Calculated properties

BaLaCuTe3 (P21/m) / r2SCAN+rVV10 / magnitude of C_Q(La): 8.56 MHz / maximum lanthanum nuclear quadrupole resonance (NQR) frequency: 1.81 MHz / copper electric field gradient (V_zz): 1.14 ×10²¹ V/m² / Cu quadrupolar asymmetry parameter η_Q: 0.25 / magnitude of C_Q(Cu): 6.04 MHz / maximum copper nuclear quadrupole resonance (NQR) frequency: 3.05 MHz
HfTiPd14 (P4/mmm) / DFT (r2SCAN) / magnitude of C_Q(Ti): 8.29 MHz / maximum titanium nuclear quadrupole resonance (NQR) frequency: 1.78 MHz
SrNi2Sb2 (I4/mmm) / DFT (r2SCAN) / magnitude of C_Q(Ni): 2.63 MHz / maximum nickel nuclear quadrupole resonance (NQR) frequency: 1.32 MHz / antimony electric field gradient (V_zz): 21.5 ×10²¹ V/m² / Sb quadrupolar asymmetry parameter η_Q: 0.00 / magnitude of C_Q(Sb): 282 MHz / maximum antimony nuclear quadrupole resonance (NQR) frequency: 84.7 MHz
MgTi2Pt3 (P4/mmm) / DFT (r2SCAN) / magnitude of C_Q(Ti): 1.39 MHz / maximum titanium nuclear quadrupole resonance (NQR) frequency: 0.297 MHz
C4H16In2N2Sb2Se7 (C2/c) / r2SCAN+rVV10 / magnitude of C_Q(In): 75.4 MHz / maximum indium nuclear quadrupole resonance (NQR) frequency: 12.0 MHz / antimony electric field gradient (V_zz): -22.0 ×10²¹ V/m² / Sb quadrupolar asymmetry parameter η_Q: 0.07 / magnitude of C_Q(Sb): 289 MHz / maximum antimony nuclear quadrupole resonance (NQR) frequency: 86.5 MHz
Sr2Pt4ZnIn3 (P-4m2) / DFT (r2SCAN) / magnitude of C_Q(Zn): 11.1 MHz / maximum zinc nuclear quadrupole resonance (NQR) frequency: 3.32 MHz
Ca2Ag3InSn4 (P-4m2) / DFT (r2SCAN) / magnitude of C_Q(In): 84.4 MHz / maximum indium nuclear quadrupole resonance (NQR) frequency: 14.1 MHz
ScMnRhSi2 (I-4m2) / DFT (r2SCAN) / magnitude of C_Q(Mn): 13.1 MHz / maximum manganese nuclear quadrupole resonance (NQR) frequency: 3.65 MHz / rhodium electric field gradient (V_zz): 3.30 ×10²¹ V/m² / Rh quadrupolar asymmetry parameter η_Q: 0.38 / silicon electric field gradient (V_zz): -0.83 ×10²¹ V/m² / Si quadrupolar asymmetry parameter η_Q: 0.83